Simulation summary

| Compound | System | Theory | Remark | Result |
|---|---|---|---|---|
| B1 SrO | stress-free, space group Fm-3m, pseudocubic axes a ≤ b ≤ c, single domain at 0 K and fixed strain | DFT-LDA | not checked against measurements | εr along c between E = −1 and +1 MV/cm 18.7; electric-field-induced polarisation in the c direction at 1 MV/cm 1.57 μC/cm2; ESD at 1 MV/cm along c 0.79 J/cm³ |
| rutile polymorph of TiO2 | (111) film clamped to the lattice of RuO2, space group C2/m, the ideal rutile cell's axes a ≤ b, single domain at 0 K and fixed strain | r2SCAN+rVV10 with PBEsol's Born charges and ε∞ | this method missed its lab check; undoped rutile TiO2 comes out much too soft | out-of-plane differential permittivity averaged over fields from −1 to +1 MV/cm 342; field-induced polarization perpendicular to the film at 1 MV/cm 30.22 μC/cm2; energy-storage density W at 1 MV/cm normal to the film 16.84 J/cm³ |
| rutile-structured TiO2 with Nd-for-Ti and F-for-O substitutions (1 and 1, respectively, per 8-f.u. supercell) | stress-free P1 phase, most stable arrangement tested, ideal rutile frame with a ≤ b, single-domain state at fixed strain and 0 K | DFT-LDA | the same calculation in r2SCAN+rVV10 missed its lab check; the rutile cell is partly reconstructed; the cell is polar, so this may be a frozen ferroelectric's response; undoped rutile TiO2 comes out much too soft | εr along c between E = −1 and +1 MV/cm 43.9; induced polarization P_ind at E = 1 MV/cm (along c, stiffer polarity) 3.75 μC/cm2; Wst at 1 MV/cm (along c, stiffer sense) 1.86 J/cm³; field-induced polarization at 1 MV/cm along c (softer field polarity) 3.85 μC/cm2; ESD at 1 MV/cm (along c, softer polarity) 1.93 J/cm³ |
| 8-formula-unit anatase TiO2 cell containing 2 Al_Ti and 1 oxygen vacancy (V_O) | stress-free P-1 structure, single quasirandom configuration, ideal anatase frame with a ≤ b, single-domain state at fixed strain and 0 K | DFT-LDA | the same calculation in r2SCAN+rVV10 missed its lab check; the anatase cell is partly reconstructed; its symmetry isn't settled | εr along b between E = −1 and +1 MV/cm 20.5; induced polarization ΔP along b at E = 1 MV/cm 1.73 μC/cm2; energy storage density at 1 MV/cm along b 0.87 J/cm³ |
| rutile TiO2 | (100) film clamped to the lattice of WO2, space group C2, the ideal rutile cell's axes, single domain at 0 K and fixed strain | r2SCAN+rVV10 with PBEsol's Born charges and ε∞ | this method missed its lab check; one mode may be slightly unstable; undoped rutile TiO2 comes out much too soft | out-of-plane differential permittivity averaged over fields from −1 to +1 MV/cm 68.1; field-induced polarization perpendicular to the film at 1 MV/cm 5.94 μC/cm2; energy-storage density W at 1 MV/cm normal to the film 3.00 J/cm³ |
| Ba-doped SrTiO3 perovskite (1 Ba replacing Sr per 4 f.u.) | (001) film at 0% biaxial strain, space group Pm, pseudocubic axes a ≤ b, single domain at 0 K and fixed strain | DFT-LDA | the same calculation in r2SCAN+rVV10 missed its lab check; for one orientation of the dopants; seems to include a switch that may be irreversible; the cell is polar, so this may be a frozen ferroelectric's response; its symmetry isn't settled; omits the quantum motion that keeps real SrTiO3 non-polar | out-of-plane differential permittivity averaged over fields from −1 to +1 MV/cm 236; P_ind normal to the film (E = 1 MV/cm, stiffer sense) 13.74 μC/cm2; dielectric energy storage density under 1 MV/cm perpendicular to the film for the stiffer field sign 5.06 J/cm³ |
| rutile polymorph of TiO2 | (111) film clamped to the lattice of SnO2, space group Cc, the ideal rutile cell's axes a ≤ b, single domain at 0 K and fixed strain | DFT-LDA | the same calculation in r2SCAN+rVV10 missed its lab check; the cell is polar, so this may be a frozen ferroelectric's response; undoped rutile TiO2 comes out much too soft | out-of-plane differential permittivity averaged over fields from −1 to +1 MV/cm 151; P_ind normal to the film (E = 1 MV/cm, stiffer sense) 10.72 μC/cm2; dielectric energy storage density under 1 MV/cm perpendicular to the film for the stiffer field sign 5.05 J/cm³ |
| rock-salt-structured MgO with Mg-site Ca substitution (4 in 16 f.u.) | one SQS supercell relaxed to zero stress, P1 symmetry, apc ≤ bpc ≤ cpc, monodomain, fixed-strain response at T = 0 K | r2SCAN+rVV10 with PBEsol's Born charges and ε∞ | not checked against measurements; r2SCAN+rVV10 misses the rise in permittivity seen in real (Be,Mg)O films | εr along c between E = −1 and +1 MV/cm 15.6; electric-field-induced polarisation in the c direction at 1 MV/cm 1.29 μC/cm2; ESD at 1 MV/cm along c 0.65 J/cm³ |
| (110) SrTiO3/BaTiO3 perovskite SL | 3 and 1 cation planes in turn, stress-free, space group Pm, pseudocubic axes a ≤ b, single domain at 0 K and fixed strain | GGA-PBEsol | the same calculation in r2SCAN+rVV10 missed its lab check; functionals disagree on how polar it is; seems to include a switch that may be irreversible; the cell is polar, so this may be a frozen ferroelectric's response; its symmetry isn't settled; omits the quantum motion that keeps real SrTiO3 non-polar | secant permittivity along the layer normal between ±1 MV/cm 346; electric-field-induced polarisation along the stacking direction at 1 MV/cm 30.54 μC/cm2; out-of-plane ESD at 1 MV/cm 4.54 J/cm³ |
| anatase TiO2 with 2 Ge for Ti in 8 formula units | one quasi-random cell, stress-free, space group C2/m, the ideal anatase cell's axes a ≤ b, single domain at 0 K and fixed strain | GGA-PBEsol | the same calculation in r2SCAN+rVV10 missed its lab check | εr along b between E = −1 and +1 MV/cm 37.6; induced polarization ΔP along b at E = 1 MV/cm 3.24 μC/cm2; energy storage density at 1 MV/cm along b 1.62 J/cm³ |
| anatase-type TiO2 containing 1 interstitial H and 1 Ti-site Bi for every 8 formula units | space group P1, lowest-energy configuration sampled, fully relaxed at zero pressure, a ≤ b in the parent anatase frame, single domain, strain held fixed, 0 K | r2SCAN+rVV10 with PBEsol's Born charges and ε∞ | this method missed its lab check; the cell is polar, so this may be a frozen ferroelectric's response | εr along b between E = −1 and +1 MV/cm 52.4; induced polarization along b at 1 MV/cm (stiffer sense) 4.39 μC/cm2; stored energy density ∫E dP from 0 to 1 MV/cm along b, on the stiffer side of the P–E curve 2.14 J/cm³; P(1 MV/cm) − P(0) along the softer sense of b 4.71 μC/cm2; stored energy density ∫E dP from 0 to 1 MV/cm along b, on the softer side of the P–E curve 2.32 J/cm³ |
| rutile TiO2 with 2 Al for Ti and 2 F for O in 8 formula units | lowest arrangement found, stress-free, space group Cm, the ideal rutile cell's axes a ≤ b, single domain at 0 K and fixed strain | GGA-PBEsol | the same calculation in r2SCAN+rVV10 missed its lab check; undoped rutile TiO2 comes out much too soft | εr along c between E = −1 and +1 MV/cm 77.4; induced polarization P_ind at E = 1 MV/cm (along c, stiffer polarity) 6.36 μC/cm2; Wst at 1 MV/cm (along c, stiffer sense) 3.08 J/cm³; field-induced polarization at 1 MV/cm along c (softer field polarity) 7.17 μC/cm2; ESD at 1 MV/cm (along c, softer polarity) 3.58 J/cm³ |
| rutile TiO2 with 4 interstitial H and 1 Ti vacancy in 16 formula units | lowest arrangement found, stress-free, space group C2/m, the ideal rutile cell's axes a ≤ b, single domain at 0 K and fixed strain | DFT-LDA | the same calculation in r2SCAN+rVV10 missed its lab check; functionals disagree on whether it's polar; undoped rutile TiO2 comes out much too soft | εr along c between E = −1 and +1 MV/cm 188; electric-field-induced polarisation in the c direction at 1 MV/cm 16.52 μC/cm2; ESD at 1 MV/cm along c 7.56 J/cm³ |
| anatase TiO2 with 3 Ti replaced by Ge in a supercell of 8 formula units | P2, one SQS relaxed to σij = 0, ideal anatase frame with a ≤ b, single domain, 0 K, constant strain | r2SCAN+rVV10 with PBEsol's Born charges and ε∞ | this method missed its lab check | εr along b between E = −1 and +1 MV/cm 26.6; induced polarization along b at 1 MV/cm (stiffer sense) 2.26 μC/cm2; stored energy density ∫E dP from 0 to 1 MV/cm along b, on the stiffer side of the P–E curve 1.13 J/cm³; P(1 MV/cm) − P(0) along the softer sense of b 2.27 μC/cm2; stored energy density ∫E dP from 0 to 1 MV/cm along b, on the softer side of the P–E curve 1.13 J/cm³ |
| perovskite SrTiO3:La,Al (4 La_Sr + 4 Al_Ti per 8 f.u.) | one quasi-random cell, stress-free, space group Cc, pseudocubic axes a ≤ b ≤ c, single domain at 0 K and fixed strain | r2SCAN+rVV10 with PBEsol's Born charges and ε∞ | this method missed its lab check; omits the quantum motion that keeps real SrTiO3 non-polar | a-axis relative permittivity between −1 and +1 MV/cm 42.9; P_ind at 1 MV/cm along the less polarizable of +a and −a 3.70 μC/cm2; energy stored per unit volume at 1 MV/cm along a, in the less easily polarised sense 1.84 J/cm³; P_ind at 1 MV/cm along the more polarizable of +a and −a 3.72 μC/cm2; energy storage density (ESD) at 1 MV/cm in the softer of the ±a directions 1.85 J/cm³ |
| rutile-structured TiO2 with Al-for-Ti and F-for-O substitutions (1 and 1, respectively, per 8-f.u. supercell) | lowest-energy configuration found, (101) film epitaxially strained to IrO2, space group P1, ideal rutile axes, single domain at 0 K and constant strain | r2SCAN+rVV10 with PBEsol's Born charges and ε∞ | this method missed its lab check; for one orientation of the dopants; undoped rutile TiO2 comes out much too soft | out-of-plane differential permittivity averaged over fields from −1 to +1 MV/cm 94.1; P_ind normal to the film (E = 1 MV/cm, stiffer sense) 8.21 μC/cm2; dielectric energy storage density under 1 MV/cm perpendicular to the film for the stiffer field sign 4.05 J/cm³ |